crystal  space group  system  theory  remark  result
scandium arsenate  I4₁/a  -  r2SCAN meta-GGA  -  directional harmonic mean hole mass ⟨1/m_h*⟩⁻¹ 1.625 m_0
In₂Al₃As₄Sb  Cm  on the lattice of Ga2Al3As4Sb  DFT-LDA  -  directional harmonic mean hole mass ⟨1/m_h*⟩⁻¹ 0.172 m_0
SrPbZr2O6  I-42m  -  vdW-DF2  -  directional harmonic mean hole mass ⟨1/m_h*⟩⁻¹ 1.892 m_0
CdBeSeTe  P3m1  -  DFT (PBE)  -  directional harmonic mean hole mass ⟨1/m_h*⟩⁻¹ 0.230 m_0
GeSi2O6  C2  +2.4% uniaxial strain along [100], other dimensions held  DFT-LDA  doubtful  directional harmonic mean hole mass ⟨1/m_h*⟩⁻¹ 2.946 m_0
BaSrPdO3  Imm2  -  DFT (PBEsol)  -  directional harmonic mean hole mass ⟨1/m_h*⟩⁻¹ 2.099 m_0
Zn₃MoN₄  P2₁  -  WC  -  directional harmonic mean hole mass ⟨1/m_h*⟩⁻¹ 0.745 m_0; energy relative to the Pmn21 ordering 152.2 meV atom⁻¹
SrPbTi₂O₆  P4/mmm  -3% uniaxial strain along [001]  DFT (PBE)  doubtful  directional harmonic mean hole mass ⟨1/m_h*⟩⁻¹ 1.723 m_0